{"compound": "Ir(111) (clean surface)", "system": "ordered monolayer of the alkyne C20H38 (R-C≡CH → RCC* + ½ H2, R = octadecyl), 4.49 molecules per square nanometre, with 2 in the computational cell", "method": "rev-vdW-DF2", "remark": "not checked against measurements", "bare-substrate work function [eV]": 5.79}
{"compound": "bond-breaking step that turns adsorbed SiI3CH3 into adsorbed SiI2CH3 plus iodine adatom on Si/Ti-terminated Ti5Si3(0001)", "method": "RPBE//rev-vdW-DF2", "remark": "not checked against measurements; the program warned about an electronic state", "reaction energy at infinite separation of the adsorbed species [eV]": -2.98}
{"compound": "(001)-oriented polar orthorhombic ZrO2 (space group Pca2_1) between short-circuited (110)-oriented molybdenum electrodes", "system": "8 cation planes thick, bcc Mo strained to fit the film, abrupt single-domain model, polarization counted from cubic fluorite, with 1/2 O removed and 1/2 N added for each outermost cation at its top interface, polarized away from the top interface", "method": "TASK on r²SCAN+rVV10 geometries", "remark": "not checked against measurements", "electric field across the film thickness (negative when opposing the polarisation) [MV/cm]": 0.5}
{"compound": "metal-insulator-metal stack (monoclinic HfO2(010), W(110) electrodes, O excess of 5.6 atoms/nm²)", "system": "added C atom (bonded to 3 W at 2.03 to 2.54 Å and 2 Hf at 2.23 to 2.36 Å; 1.5 Å outside the electrode's outer plane) at C on O's site (1.5 Å outside the electrode's outer plane) in a stack", "method": "PBEsol ΔSCF on r²SCAN geometries", "remark": "atoms' shifts narrowly missed their lab check; one small model of the interface; the oxide's binding energies are probably too high", "C 1s BE (vs. EF, calibrated to one measured line) [eV]": 282.67}
{"compound": "amorphous In-Ga oxide (In:Ga = 3:1)", "system": "In atom (bonded to 5 O at 2.08 to 2.19 Å), defect-free, quenched sample 5", "method": "HSE06 on r²SCAN geometries", "remark": "such values missed their lab check, which had only other elements; a learned potential made the glass", "¹¹⁵In C_Q [MHz]": 224}
{"compound": "layer of adsorbed N(CH3)2 on aluminum-terminated Ni2Al3 (10-11)", "system": "simulation cell of 1.21 nm² in the surface plane", "method": "optB88-vdW//rev-vdW-DF2", "remark": "not checked against measurements", "coverage-dependent average formation energy per adsorbate, θ = 0.8 nm⁻², relative to CH4, NH3 and H2 in the gas phase [eV]": 0.25, "coverage-dependent average formation energy per adsorbate, θ = 1.7 nm⁻², relative to CH4, NH3 and H2 in the gas phase [eV]": 0.16, "coverage-dependent average formation energy per adsorbate, θ = 2.5 nm⁻², relative to CH4, NH3 and H2 in the gas phase [eV]": 0.34, "coverage-dependent average formation energy per adsorbate, θ = 3.3 nm⁻², relative to CH4, NH3 and H2 in the gas phase [eV]": 0.47, "coverage-dependent average formation energy per adsorbate, θ = 4.1 nm⁻², relative to CH4, NH3 and H2 in the gas phase [eV]": 0.58, "coverage-dependent average formation energy per adsorbate, θ = 5.0 nm⁻², relative to CH4, NH3 and H2 in the gas phase [eV]": 0.78}
{"compound": "CuAu-type InGaAs2", "system": "rhenium dopant on a gallium site, In and Ga in alternate (001) planes (the real alloy is mostly random), charge 0, atom: As with 1 Re at 2.40 Å, 1 Ga at 2.51 Å and 2 In at 2.65 Å, 2.4 Å from the defect", "method": "r²SCAN ΔSCF", "remark": "such values missed their lab check; one k-point can split like atoms by about 0.3 eV", "As 3d core-level binding energy shift from the defect-free crystal [eV]": -0.06, "initial-state contribution to the As 3d core-level shift relative to the perfect crystal [eV]": -0.01, "final-state relaxation contribution to the As 3d BE shift from the perfect-lattice value [eV]": -0.05}
{"compound": "inward transport of boron atoms at the (111)-oriented molybdenum surface", "system": "boron coverage 1.9 nm⁻², from the most favorable site on the surface to the most favorable one at most 2.15 Å beneath it", "method": "r²SCAN+rVV10 on rescaled rev-vdW-DF2 geometries", "remark": "not checked against measurements; a whole plane shifted sideways, so it may depend on the slab's size", "overall energy barrier without zero-point correction [eV]": 2.63}